DFT results

One impact of a neutral 25 eV F atom on Si(100)-(2×1), with one F on each dimer atom (incident along the normal, on a line that passes 1.31 Å from Si 2.5 Å below the top and 0.63 Å from Si 3.9 Å below the top, slab at 0 K, at the moment of the greatest force on the projectile) was studied in r²SCAN (remark: not checked against measurements; one trajectory, not a mean), where its potential energy V (zero for the slab at rest with the projectile far away) equals 11.68 eV.
One impact of a neutral 25 eV Ar atom on low-quartz SiO₂(0001) with 2.8 HF per nm² in addition to 9.7 geminal silanols per nm² (incident along the normal, on a line that passes 1.49 Å from H 2.4 Å above the top and 1.65 Å from O 1.6 Å above the top, slab at 0 K, at the moment of the greatest force on the projectile) was studied in r2SCAN+rVV10 on r2SCAN geometries (remark: not checked against measurements; one trajectory, not a mean), where its potential energy V (zero for the slab at rest with the projectile far away) equals 9.01 eV.
One impact of a neutral 35 eV Ar atom on reconstructed bare β-Si₃N₄(0001) (θi = 0°, aim point 0.1 Å off the centre of the largest gap between the top atoms, impact parameters 0.24 Å to N (1.7 Å below the top) and 1.54 Å to Si (1.9 Å below the top), T = 0 K, at the instant of maximum force on the projectile) was studied in PBEsol on r2SCAN geometries (remark: not checked against measurements; one trajectory, not a mean), where its potential energy V (zero for the slab at rest with the projectile far away) equals 11.80 eV.
Within PBEsol on r2SCAN geometries, one impact of a neutral 50 eV Ne atom on bare m-HfO₂(1̄11) surface (at normal incidence, lateral offsets 0.80 Å from O (1.2 Å down from the top) and 1.59 Å from Hf (1.2 Å down from the top), surface at 0 K, at F_max on the projectile) (remark: not checked against measurements; one trajectory, not a mean) is found to have a potential energy V (zero for the slab at rest with the projectile far away) of 16.92 eV.
One impact of a neutral 8 eV He atom on W(100) without adsorbates (at normal incidence, lateral offsets 1.29 Å and 1.64 Å from two W atoms at the top, surface at 0 K, at F_max on the projectile) was studied in r2SCAN+rVV10 on r2SCAN geometries (remark: not checked against measurements; one trajectory, not a mean), where its potential energy V (zero for the slab at rest with the projectile far away) equals 3.85 eV.